First-principles data

When the first transition state in the aqueous cleavage of the Si-Si bond of Si(SiH3)3-SiH3 (a cluster model of silicon) by OH⁻ (3 further explicit waters, etchant at 1 mol/L, direct path with no adduct; at this point: Si-O forms, Si-Si breaks and H transfer) is calculated with ωB97M-V/SMD//B3LYP-D4, the Si-Si Wiberg bond order (bond to the leaving group) is 0.88, the intrinsic atomic orbital charge on the central Si is 0.01 e, the intrinsic atomic orbital charge on the leaving Si is 0.25 e and the Si-O Wiberg bond order (forming bond) is 0.15.
We ran ωB97M-V/SMD//B3LYP-D4 on the first transition state in the aqueous cleavage of the Si-Si bond of Si(OH)3-SiH2OH (a cluster model of silicon) by HF2⁻ (3 further explicit waters, etchant at 1 mol/L, associative path; at this point: Si-F forms and H transfer) and found that its Si-Si Wiberg bond order (bond to the leaving group) is 0.86, its intrinsic atomic orbital charge on the central Si is 1.50 e, its intrinsic atomic orbital charge on the leaving Si is 0.74 e and its Si-F Wiberg bond order (forming bond) is 0.20.